First-principles data

Calculations on the (100) surface of orthorhombic ZrTiN (space group #65) (slab thickness = 13.9 Å) with PET-MAD-S 1.6 (machine-learned potential) yield a surface energy σ of 2.16 J/m^2.
With LDA, we obtain for a neutral carbon antisite on the silicon site (CSi) (3-fold site) in trigonal Si2CGe (space group #156) (36-atom supercell) an electronic DOS in a window of about ±0.4 eV centered on the Fermi energy of 0.227 states/eV per atom.
Calculations on the (110) surface of CoCu2 (space group I4/mmm) (3.5 Å film) with PBEsol yield an avg. NN distance r_NN of 2.359 Å, a geometric slab thickness excluding atomic radii of 1.756 Å and a min. internuclear distance of 2.213 Å.
Calculations on the (100) surface of monoclinic RbAuI3 (space group #12) (slab thickness = 11.7 Å) with HSE06@PBE yield an E_vac − E_CBM of 4.35 eV.